Calculated properties

[PBE0] monoclinic hafnium dioxide, fluorine substituting for oxygen paired with indium substituting for hafnium: binding energy Eb (positive if bound) for (F_{O}-In_{Hf})^+ formed from F_{O}^+ + In_{Hf}^0 = 0.31 eV, binding energy Eb (positive if bound) for (F_{O}-In_{Hf})^0 formed from F_{O}^+ + In_{Hf}^- = 0.55 eV, binding energy Eb (positive if bound) for (F_{O}-In_{Hf})^2- formed from F_{O}^- + In_{Hf}^- = 1.27 eV